- CoPt₂Al in R3m: EAM (force field) lowest Γ-point phonon frequency excluding acoustic modes (imaginary reported as negative) 60.05 cm⁻¹
- Pd₅NiGe₃ in Amm2, -0.8% (001) biaxial strain: TPSS electronic density of states near the Fermi level (within about 0.2 eV) 0.236 states/eV per atom, strain energy per atom 1.090 meV atom⁻¹, half-trace of the in-plane stress tensor (compression negative) -1.487 GPa
- RuCrCoSi in F-43m: MACE-MPA-0 (machine-learned potential) polycrystalline longitudinal elastic wave velocity v_l 6.046 km/s, polycrystalline shear wave velocity 2.713 km/s, Debye characteristic temperature from elastic data 395.9 K
- Cr₂PtO₅ in Cmcm: r2SCAN max. atomic spin moment m_s 2.820 Bohr magnetons